| crystal | space group | system | method | remark | result |
|---|---|---|---|---|---|
| HfO2 | Pca21 | N on O's site next to Sc on Hf's site, in its lowest form at each charge | HSE | the supercell may bias an open shell's anisotropy; not checked against measurements | formation enthalpy change ΔH$_{f}$ of the defect (q = +1, E$_{F}$ = E$_{VBM}$) at -1.5% hydrostatic volumetric strain 89 meV; formation enthalpy change ΔH$_{f}$ of the defect (q = +1, E$_{F}$ = E$_{VBM}$) at +1.5% hydrostatic volumetric strain -95 meV; E$_{form}$(ε$_{biax}$ = -2%) − E$_{form}$(ε$_{biax}$ = 0), (001) plane, q = +1, E$_{F}$ = E$_{V}$ 51 meV; E$_{form}$(ε$_{biax}$ = +2%) − E$_{form}$(ε$_{biax}$ = 0), (001) plane, q = +1, E$_{F}$ = E$_{V}$ -73 meV; ΔE^f (q = +1, E$_{F}$ = E$_{v}$, σ ∥ [100], ε = -1%) -26 meV; ΔE^f (q = +1, E$_{F}$ = E$_{v}$, σ ∥ [100], ε = +1%) 24 meV |
| 3C-SiC | F-43m | Al on Si's site next to B on Si's site, in its lowest form at each charge | HSE | the pair may not be bound; not checked against measurements | formation enthalpy change ΔH$_{f}$ of the defect (q = -2, E$_{F}$ = E$_{VBM}$) at -1.5% hydrostatic volumetric strain -48 meV; formation enthalpy change ΔH$_{f}$ of the defect (q = -2, E$_{F}$ = E$_{VBM}$) at +1.5% hydrostatic volumetric strain 43 meV; strain-induced change in formation energy of the defect in charge state -2 with the Fermi level at the valence band maximum, most favourable orientation, (001) biaxial strain of -2% -278 meV; strain-induced change in formation energy of the defect in charge state -2 with the Fermi level at the valence band maximum, most favourable orientation, (001) biaxial strain of +2% -250 meV; ΔE$_{form}$ (-1% strain, uniaxial stress ∥ [110], q = -2, E$_{F}$ at VBM, most stable orientation) -167 meV; ΔE$_{form}$ (+1% strain, uniaxial stress ∥ [110], q = -2, E$_{F}$ at VBM, most stable orientation) -67 meV |